| Compound | Symmetry | Case | Method | Remark | Calculated lowest direct bandgap [eV] |
|---|---|---|---|---|---|
| ZrSnS4 | Cm | - | TM | - | 0.971 |
| PtCaH4(110) surface | Immm | 12.0 Å thick film | LDA | - | 2.050 |
| Sn2AgAs3(010) surface | Cc | 19.2 Å thick film | HISS | - | 0.337 |
| LaSbP2(010) surface | Cm | 15.9 Å thick film | HSE06 | doubtful: the cells may differ in a second way, such as a distortion that only some of them made, so their differences needn't come from the stated change | 0.375 |